Calculated properties

- Ni$_3$Ir$_7$ (C2/m): r2SCAN meta-GGA E$_f$ 0.06 eV/atom
- Li$_3$GaGeO$_5$ (Pna2$_1$): r2SCAN meta-GGA E$_f$ -2.17 eV/atom
- HfRu$_3$B (Pm$\bar{3}$m): r2SCAN meta-GGA magnetic moment per atom 0.00 μ_B/atom
- VBe$_{16}$Sn$_7$Ge$_8$As$_{32}$ (P$\bar{4}$): r2SCANh E$_f$ -0.24 eV/atom
- brannerite-type MgV$_2$O$_6$: r2SCAN meta-GGA crystal density 3.65 g/cm³, ΔE vs. competing phases 13 meV atom⁻¹, cohesion energy 5.78 eV/atom
- ordered InSb$_{0.75}$As$_{0.25}$ (I$\bar{4}$2m): r2SCAN+rVV10 magnetic moment per atom 0.00 μ_B/atom
- Ag$_2$ZnSiO$_4$ (Pc): DD-RSH-CAM with spin-orbit coupling computed energy by which the lowest direct gap exceeds the band gap with the DD-RSH-CAM functional 0.12 eV
- SrCuP (10$\bar{1}$3) (P6$_3$/mmc): r2SCAN meta-GGA specific surface energy 0.97 J/m²
- GeAs$_2$Se$_4$ (R$\bar{3}$m), hydrogen interstitial ($\mathrm{H_{i}}$): r2SCAN+rVV10, against HSE06's band edges ionization energy of the deepest defect level, measured from the nearer band edge 0.31 eV, defect donor level below the conduction band edge 0.52 eV, acceptor transition level relative to the valence band maximum 0.31 eV, ΔE$_{form}$(H_i, q = +1) at the VBM 0.71 eV
- BiIn$_2$GaS$_6$ (P2$_1$/m): a fit to the RPA's screening (on r2SCAN's bands) inverse range of the dielectric screening 1.24 Å⁻¹
- spinel LiAl$_5$O$_8$: r2SCAN meta-GGA compression modulus 214 GPa
- MoSb2O6 (P-1): r2SCAN meta-GGA E$_f$ -1.73 eV/atom
- Ca$_2$LaGeN (001) (P4/mmm): r2SCAN+rVV10 specific surface energy 1.06 J/m²
- HfZrN (10$\bar{1}$1) (P3m1): r2SCAN meta-GGA specific surface energy 1.66 J/m²
- Ge$_2$SiSe$_6$ (C2/c): r2SCAN+rVV10 rigidity modulus 15 GPa, Young's modulus 37 GPa
- FeUO4 (Pca21): r2SCAN+U computed minimum vertical gap between the valence and conduction bands 0.86 eV